Q: What does LAK on r2SCAN geometries give for an O atom (neighbours Ga at 1.84 Å (which has 4 O), Ga at 1.86 Å (4 O), In at 2.24 Å (5 O); 2.74 Å from the defect) at an O vacancy holding one H (charge +1; as H on metal; the missing O was bonded to 2 In and 1 Ga; nearest metals In at 1.9 Å, In at 2.1 Å, Ga at 2.8 Å, Zn at 3.3 Å and Ga at 3.4 Å) in amorphous mixed oxide of indium, gallium and zinc in the atomic proportions 1:3:2 (remark: such values missed their lab check; a learned potential made the glass)?
A: The NQCC C_Q for ¹⁷O is 5.71 MHz and the ηQ is 0.38.

Q: What does LAK on r2SCAN geometries give for an O atom (bonded to 2 Ga; to 3 Ga without the defect; 2.64 Å from the defect) at an O vacancy holding one H (charge -1; as H on metal; the missing O was bonded to 2 In and 2 Ga; nearest metals Ga at 2.3 Å, In at 2.3 Å, Ga at 2.5 Å, In at 2.7 Å and Ga at 2.8 Å) in amorphous InGaO_x (In/Ga = 1/1) (remark: such values missed their lab check; a learned potential made the glass; it may ionize in a larger cell; metals trap two of the electrons, and in HSE06 such forms are almost never as stable as charge +1)?
A: The NQCC C_Q for ¹⁷O is 5.60 MHz.

Q: What does LAK on r2SCAN geometries give for an O atom (bonded to 1 In and 3 Zn; 2.96 Å from the defect) at an O vacancy holding one H (charge -1; as H on metal; the missing O was bonded to 3 In; nearest metals In at 2.1 Å, In at 2.2 Å, In at 2.3 Å, Zn at 3.1 Å and Zn at 3.2 Å) in amorphous In-Zn oxide (In:Zn = 1:1) (remark: such values missed their lab check; a learned potential made the glass; it may ionize in a larger cell; metals trap two of the electrons, and in HSE06 such forms are almost never as stable as charge +1)?
A: The NQCC C_Q for ¹⁷O is -1.38 MHz.

Task: estimate the r²SCAN result for an O atom (bonded to 1 In and 2 Zn; 3.04 Å from the defect) at interstitial H (charge +1; as a hydroxyl; nearest metals Ga at 2.5 Å, In at 2.6 Å, In at 2.7 Å, Ga at 2.9 Å and Zn at 3.0 Å) in amorphous mixed oxide of indium, gallium and zinc in the atomic proportions 1:1:2 (remark: such values missed their lab check; a learned potential made the glass).
Answer: NQCC C_Q for ¹⁷O 5.08 MHz and ηQ 0.40

Q: What does LAK on r2SCAN geometries give for an O atom (bonded to 3 Ga; 2.85 Å from the defect) at an O vacancy (charge 0; the missing O was bonded to 3 Ga; nearest metals Ga at 1.4 Å, Ga at 1.6 Å, Ga at 2.0 Å, Ga at 2.8 Å and Zn at 3.1 Å) in amorphous Ga-Zn oxide (Ga:Zn = 5:1) (remark: such values missed their lab check; a learned potential made the glass)?
A: The NQCC C_Q for ¹⁷O is 3.46 MHz.

Q: What does HSE06 on r2SCAN geometries give for an O atom (bonded to 3 Ga; 3.69 Å from the defect) at interstitial H (charge +1; as a hydroxyl; nearest metals Ga at 2.4 Å, Ga at 2.6 Å, In at 2.6 Å, Zn at 2.8 Å and In at 3.3 Å) in amorphous mixed oxide of indium, gallium and zinc in the atomic proportions 1:4:1 (remark: such values missed their lab check; a learned potential made the glass; includes a lasting rearrangement of the glass; the sign means little, as η is near 1)?
A: The NQCC C_Q for ¹⁷O is 6.39 MHz.

Task: estimate the r²SCAN result for an O atom (bonded to 3 Ga; 3.65 Å from the defect) at an O vacancy holding two H (charge 0; as two H on metals; the missing O was bonded to 3 Ga; nearest metals Ga at 1.9 Å, Ga at 2.2 Å, Ga at 2.6 Å, Ga at 2.7 Å and Ga at 2.9 Å) in glassy Ga2O3 (remark: such values missed their lab check; a learned potential made the glass).
Answer: NQCC C_Q for ¹⁷O 4.82 MHz and ηQ 0.54

Q: What does LAK on r2SCAN geometries give for an O atom (bonded to 3 Zn at 1.88 to 1.90 Å) in amorphous GaZnO_x (Ga/Zn = 1/5) (pristine, quenched model 5) (remark: such values missed their lab check; a learned potential made the glass)?
A: The NQCC C_Q for ¹⁷O is 3.47 MHz.

Q: What does r2SCAN with semicore states give for an O atom (bonded to 1 In and 2 Ga at 1.81 to 2.30 Å) in amorphous InGaO_x (In/Ga = 1/5) (pristine, quenched model 3) (remark: such values missed their lab check; a learned potential made the glass)?
A: The NQCC C_Q for ¹⁷O is 5.67 MHz.

Task: estimate the LAK on r2SCAN geometries result for an O atom (bonded to 1 Ga and 3 Zn; 3.48 Å from the defect) at interstitial H (charge -1; as H on metal; nearest metals Zn at 1.7 Å, Zn at 1.7 Å, Zn at 2.8 Å, Zn at 3.1 Å and Ga at 3.2 Å) in amorphous GaZnO_x (Ga/Zn = 1/1) (remark: such values missed their lab check; a learned potential made the glass; usually not the lowest form at this charge).
Answer: NQCC C_Q for ¹⁷O 2.43 MHz

Q: What does LAK on r2SCAN geometries give for an O atom (bonded to 2 In and 2 Zn; 3.44 Å from the defect) at interstitial H (charge +1; as a hydroxyl; nearest metals Zn at 2.6 Å, In at 2.6 Å, Ga at 2.6 Å, In at 2.7 Å and Zn at 2.8 Å) in amorphous InGaZnO4 (remark: such values missed their lab check; a learned potential made the glass; includes a lasting rearrangement of the glass; the sign means little, as η is near 1)?
A: The NQCC C_Q for ¹⁷O is -3.23 MHz.

Q: What does HSE06 on r2SCAN geometries give for an O atom (bonded to 3 In and 1 Zn; 3.28 Å from the defect) at interstitial H (charge +1; as a hydroxyl; nearest metals Zn at 2.3 Å, Zn at 2.3 Å, In at 2.5 Å, In at 2.6 Å and In at 2.7 Å) in amorphous InZnO_x (In/Zn = 5/1) (remark: such values missed their lab check; a learned potential made the glass)?
A: The NQCC C_Q for ¹⁷O is -3.01 MHz.